DFT results

* CrSb2 (chromium diantimonide) [Pnn2]: PBEsol d_max from Cr to its first coordination shell 2.690 Å
* CrRhNi2 [F222]: r2SCAN (remark: doubtful) d_max from Cr to its first coordination shell 2.571 Å
* CrIrTe [Cmcm], pressurized to 4 GPa: r²SCAN+D3(BJ) d_max from Cr to its first coordination shell 2.742 Å, change in cell volume -6.199 %
* CrTe2 (chromium ditelluride) [Pnnm], (001) in-plane biaxial strain of -1%: PBEsol (remark: not the ground state) d_max from Cr to its first coordination shell 2.634 Å, out-of-plane strain ε_⊥ for the (001) orientation 0.916 %
* Cr3Fe5 [Cmmm], (001) in-plane biaxial strain of -1%: PBEsol (remark: doubtful) d_max from Cr to its first coordination shell 2.479 Å, out-of-plane strain ε_⊥ for the (001) orientation 1.201 %